Calculated properties

Formula	Space group	System	Functional	Remark	Work function [eV]
TaW2SnS8	-	neutral vacancy on the S sublattice (V_S) (next to 1 Ta and 2 W) in a sheet, 36 atoms per supercell	r2SCAN meta-GGA	-	5.96
Fe4Pd4Ni5	-	(100) slab, thickness: approx. 9 Å, indexing: ordered cell, substitution: Pt for outermost Fe	r2SCAN meta-GGA	-	4.96
Nb2Ru6B	Fm-3m	(111) surface, 9.1 Å film	r2SCAN meta-GGA	-	4.94
tetragonal VSiTe	P4/nmm, #129	nanosheet, number of layers: 2	HSE06+D3(BJ)	-	4.52
TiPdIn	-	(10-10) film, about 8 Å thick, with Ga for the outermost In	r2SCAN meta-GGA	-	4.83
monoclinic Zr2IrP (0 0 1)	P21/m, #11	7.1 Å thick layer	r2SCAN meta-GGA	-	2.48
cubic tantalum dihydride (TaH2)	Fm-3m, #225	(1 1 1) face, 20.8 Å thick layer	DFT (PBEsol)	-	4.18
cubic Ra2YMoO6 (1 1 0)	Fm-3m, #225	8.9 Å thick layer	DFT (PBEsol)	-	2.91
tetragonal Hf5Ru4Ni (1 0 1)	P4/mmm, #123	12.5 Å thick layer	HSE06 hybrid DFT	-	3.64
BaSr2Cu	-	(11-20) film, about 9 Å thick (on the ordered crystal's own axes), with Eu for the outermost Ba	HSE06 hybrid DFT	doubtful: this k-mesh is coarse for a metal	2.65
ScAu5	-	(010) slab, ≈8 Å thick, Au → Ni substitution at the outermost Au sites	r2SCAN meta-GGA	doubtful	3.87
CV2	-	(110) slab, ≈7 Å thick, V → Cr substitution at the outermost V sites	TASK	doubtful	3.27
NiAu2Zn2	-	(001) film, about 11 Å thick (on the ordered crystal's own axes), with Mg for the outermost Zn	DFT-LDA	-	3.22
tetragonal V3Al (1 1 0)	P4/mmm, #123	8.6 Å thick layer	DFT-LDA	-	5.06
Ba2Sr2Zn	I4/mmm	(101) surface, 12.1 Å film	SOGGA	-	2.35
trigonal TaNb2VC2 (11-20)	P3m1, #156	7.7 Å thick layer	DFT (PBEsol)	-	3.55